Calculated properties

Compound	Symmetry	Method	Result	experiment
cubic CaZn3O4	P-43m	SevenNet-l3i5 (machine-learned potential)	bulk modulus B0 109 GPa	-
rutile ZnF2	-	HSE	calculated Eg^dir 6.066 eV	band gap 7.0 eV